{"compound": "SnCo₂NiO₆", "space_group": "Pc", "method": "r2SCAN+U+rVV10", "calculated VBM–CBM gap [eV]": 2.20}
{"compound": "Ba3Ir2O9", "space_group": "P63/mmc", "method": "HSE06", "calculated VBM–CBM gap [eV]": 2.15}